r2SCAN predicts that K₂PdO₃ in No. 193 has a quadrupole coupling size (O) of 8.95 MHz and a highest NQR line (O) of 2.66 MHz.
r2SCAN predicts that RbCaRu2O8 in P-3m1 has a quadrupole coupling size (Ca) of 1.38 MHz, a highest NQR line (Ca) of 0.295 MHz, a field gradient Vzz (Ru) of 2.50 ×10²¹ V/m², a field gradient's asymmetry (Ru) of 0.00, a quadrupole coupling size (Ru) of 27.8 MHz and a highest NQR line (Ru) of 8.35 MHz.